{"formula": "MoS2", "case": "sheet, +2% biaxial strain in its plane", "xc": "PBE", "work function Φ [eV]": 5.85}
{"formula": "Ba₂AgSb", "sg": "Fm3̄m, cubic", "case": "biaxial ε_∥ = +3%, (001) plane", "xc": "PBEsol", "avg. in-plane stress (+ = tension) [GPa]": 1.913}